With rev-vdW-DF2, we obtain for Sn_4 on single-layer MoS2 (lowest total energy among the structures sampled, no cluster-surface reaction) (remark: the same calculation in r2SCAN+rVV10 missed its lab check; the program warned about an electronic state) an E_b/n relative to isolated gas-phase atoms (positive = bound) of 2.54 eV.
With HSE06+D3(BJ)//r²SCAN+rVV10, we obtain for 2-atom Ru cluster on Cl-covered Si(100)-(2×1), each dimer atom bearing one Cl (minimum-energy geometry found, adsorbate–surface reaction allowed) (remark: the same calculation in r2SCAN+rVV10 missed its lab check; may include a change of the surface itself; an atom lies within the surface; it reacts with the surface, and a lower structure may well be missing; the program warned about an electronic state) an E_b/n relative to isolated gas-phase atoms (positive = bound) of 4.76 eV.
With HSE06+D3(BJ)//r²SCAN+rVV10, we obtain for Mo_4 on single-layer MoTe2 (lowest total energy among the structures sampled, no cluster-surface reaction) (remark: the same calculation in r2SCAN+rVV10 missed its lab check; the program warned about an electronic state) an E_b/n relative to isolated gas-phase atoms (positive = bound) of 2.82 eV.
Calculations on a 4-atom Sn cluster on bare TiN(111), ending in Ti (lowest form found, unreacted with the surface) with RPBE (remark: the same calculation in r2SCAN+rVV10 missed its lab check; the slab's magnetism may be an artefact) yield an E_b/n relative to isolated gas-phase atoms (positive = bound) of 3.97 eV and a splitting energy into 2-atom + 2-atom adsorbed clusters of 0.02 eV.